First-principles data

Task: estimate the transition-state theory on r2SCAN+rVV10 result for MoO2Cl2 adsorbed on a full inhibitor layer of butanoic acid (bound by nPrCOOH → C4H7O2* + ½ H2; 5.6 per nm²), less one molecule per cell, on clean TiN (100) facet (surface cell area 1.78 nm², p = 10 Pa) (remark: not checked against measurements; it binds more strongly between the inhibitors; the adsorbed precursor is ionized, so this holds only at about one per cell; with estimated vibrations).
Answer: log10 θeq of the intact molecule at 400 °C, neglecting reactions -7.4

Task: estimate the transition-state theory on r2SCAN+rVV10 result for HfCl4 adsorbed on a full inhibitor layer of aniline (bound by aniline + OH* → C6H6N* + H2O; 4.6 per nm²), less one molecule per cell, on hydroxylated monoclinic HfO2(-111), with 2.3 terminal OH and 2.3 bridging OH per nm² (1.31 nm² cell, gas at 10 Pa) (remark: not checked against measurements; with estimated vibrations).
Answer: log10 θeq of the intact molecule at 250 °C, neglecting reactions -8.6

Q: What does transition-state theory on HSE06-D3(BJ)//r2SCAN+rVV10 give for tricarbonyl(trimethylenemethane)ruthenium adsorbed on α-cristobalite SiO2(101) with a surface OCH3 density of 4.9 nm⁻² (surface cell area 1.63 nm², p = 10 Pa) (remark: not checked against measurements)?
A: The log10 θeq of the intact molecule at 250 °C, neglecting reactions is -8.8.

Task: estimate the transition-state theory on HSE06-D3(BJ)//r2SCAN+rVV10 result for MoOCl4 adsorbed on Si(100)-2×1:H, with a single H on every dimer atom (surface cell area 1.18 nm², p = 10 Pa) (remark: not checked against measurements; an electron probably moves on adsorption; its electronic state is in doubt).
Answer: log10 θeq of the intact molecule at 250 °C, neglecting reactions -5.1

Q: What does transition-state theory on rev-vdW-DF2//r2SCAN+rVV10 give for Si2Cl6 adsorbed on a full inhibitor layer of aniline (bound by aniline → C6H6N* + ½ H2; 2.7 per nm²), less one molecule per cell, on bare W(110) (1.48 nm² cell, gas at 10 Pa) (remark: not checked against measurements; with estimated vibrations)?
A: The log10 θeq of the intact molecule at 400 °C, neglecting reactions is -8.7.

Q: What does transition-state theory on r2SCAN+rVV10 give for tetrakis(dimethylamido)hafnium adsorbed on a full inhibitor layer of 1,3-diisopropylimidazol-2-ylidene (bound by IiPr → IiPr*; 1.3 per nm²) on bare (111) face of copper (surface cell area 1.48 nm², p = 10 Pa) (remark: not checked against measurements; with estimated vibrations)?
A: The log10 θeq of the intact molecule at 250 °C, neglecting reactions is -7.3.

Q: What does transition-state theory on r2SCAN+rVV10 give for trihydrido(trimethylamine)aluminium adsorbed on a full inhibitor layer of butanethiol (bound by BuSH → C4H9S* + ½ H2; 5.7 per nm²), less one molecule per cell, on bare (0001) face of ruthenium (surface cell area 1.57 nm², p = 10 Pa) (remark: not checked against measurements; with estimated vibrations)?
A: The log10 θeq of the intact molecule at 250 °C, neglecting reactions is -8.5.

Q: What does transition-state theory on rev-vdW-DF2//r2SCAN+rVV10 give for bis(ethylcyclopentadienyl)ruthenium adsorbed on a full inhibitor layer of ethanol (bound by EtOH + OH* → C2H5O* + H2O; 3.4 per nm²) on native oxide of molybdenum, modeled as amorphous MoO3 with 4.1 OH per nm² (surface cell area 1.46 nm², p = 10 Pa) (remark: not checked against measurements; its electronic state is in doubt; one patch of a glass that a learned potential made; with estimated vibrations)?
A: The log10 θeq of the intact molecule at 250 °C, neglecting reactions is -6.8.

Q: What does transition-state theory on rev-vdW-DF2//r2SCAN+rVV10 give for bis(ethylcyclopentadienyl)ruthenium adsorbed on a full inhibitor layer of phenol (bound by phenol → C6H5O* + H*; 1.7 per nm²) on amorphous Si3N4 with 4.3×10¹⁴ cm⁻² NH2 and 4.3×10¹⁴ cm⁻² NH (surface cell area 1.16 nm², p = 10 Pa) (remark: not checked against measurements; one patch of a glass that a learned potential made; the slab has a lower form; with estimated vibrations)?
A: The log10 θeq of the intact molecule at 250 °C, neglecting reactions is -6.0.

Q: What does transition-state theory on r2SCAN+rVV10 give for H2 adsorbed on amorphous WO3 with 4.1 OH per nm² (a model of tungsten's native oxide), carrying the product of Mo(PhEt)2 → Mo(PhEt)* + PhEt (surface cell area 1.46 nm², p = 10 Pa) (remark: not checked against measurements; one patch of a glass that a learned potential made; the precursor's own reaction is doubtful)?
A: The log10 θeq of the intact molecule at 250 °C, neglecting reactions is -7.8.

Q: What does transition-state theory on r2SCAN+rVV10 give for tricarbonyl(trimethylenemethane)ruthenium adsorbed on GaN(0001), with OH on three in four of the top Ga atoms and H2O on the rest (1.05 nm² cell, gas at 10 Pa) (remark: not checked against measurements; the polar slab has an unscreened field; the slab has a lower form)?
A: The log10 θeq of the intact molecule at 250 °C, neglecting reactions is -8.8.

Q: What does transition-state theory on r2SCAN+rVV10 give for AlCl3 adsorbed on a full inhibitor layer of aniline (bound by aniline → C6H6N* + ½ H2; 2.6 per nm²) on bare (110) face of molybdenum (surface cell area 1.54 nm², p = 10 Pa) (remark: not checked against measurements; with estimated vibrations)?
A: The log10 θeq of the intact molecule at 250 °C, neglecting reactions is 0.0.

Task: estimate the transition-state theory on r2SCAN+rVV10 result for MoCl5 adsorbed on a full inhibitor layer of trimethoxy(phenyl)silane (bound by SiPh(OMe)3 + H* → SiC8H11O2* + CH4O; 1.8 per nm²) on amorphous Al2O3 with 7.2 OH per nm² (1.11 nm² cell, gas at 10 Pa) (remark: not checked against measurements; one patch of a glass that a learned potential made; the slab has a lower form; with estimated vibrations).
Answer: log10 θeq of the intact molecule at 400 °C, neglecting reactions -6.6

Q: What does transition-state theory on optB88-vdW//r2SCAN+rVV10 give for TiCl4 adsorbed on a full inhibitor layer of acetylacetone (enol) (bound by Hacac + OH* → C5H7O2* + H2O; 2.0 per nm²) on amorphous TiO2 with 4.1 OH/nm² (surface cell area 1.46 nm², p = 10 Pa) (remark: not checked against measurements; one patch of a glass that a learned potential made; with estimated vibrations)?
A: The log10 θeq of the intact molecule at 250 °C, neglecting reactions is -1.7.